First-principles data

Within r2SCAN+rVV10, tin-doped Hf0.5Zr0.5O2 in the polar Pca2_1 phase, Sn on 6.25% of cation sites ((001) film at +2% biaxial strain, one quasi-random Hf15Zr15Sn2O64 cell, uniform polarization reversal with the polar and spacer layers swapping roles) (remark: not checked against measurements) is found to have an end-point energy difference of the switching path (final minus initial) at fixed dopant arrangement of 0.0 meV per formula unit and a spontaneous polarisation along c, taken as half the switched charge of 42.3 μC/cm². Hf0.5Zr0.5O2 (polar orthorhombic Pca2₁) doped with Er on 6.25% of the cation sublattice and charge-balanced by vacancies on 1.56% of O sites ((001) film at 0% biaxial strain, one quasi-random Hf15Zr15Er2O63 cell, uniform polarization reversal with the polar and spacer layers swapping roles) was studied in r2SCAN meta-GGA (remark: not checked against measurements), where its end-point energy difference of the switching path (final minus initial) at fixed dopant arrangement equals 15.4 meV per formula unit and its spontaneous polarisation along c, taken as half the switched charge equals 46.9 μC/cm². Within DFT-LDA, Hf0.5Zr0.5O2 (polar orthorhombic Pca2₁) doped with Pr on 6.25% of the cation sublattice and charge-balanced by vacancies on 1.56% of O sites (stress-free, one quasi-random Hf15Zr15Pr2O63 cell, uniform polarization reversal with the polar and spacer layers swapping roles) (remark: not checked against measurements) is found to have an end-point energy difference of the switching path (final minus initial) at fixed dopant arrangement of 25.7 meV per formula unit and a spontaneous polarisation along c, taken as half the switched charge of 49.9 μC/cm². polar orthorhombic (Pca21) HfO2 with Lu on 6.25% of the cation sites and compensating vacancies on 1.56% of the O sites ((111) film at +2% biaxial strain, one quasi-random Hf30Lu2O63 cell, uniform polarization reversal with the polar and spacer layers swapping roles) was studied in r2SCAN meta-GGA (remark: not checked against measurements), where its end-point energy difference of the switching path (final minus initial) at fixed dopant arrangement equals 5.3 meV per formula unit and its spontaneous polarisation along c, taken as half the switched charge equals 41.3 μC/cm².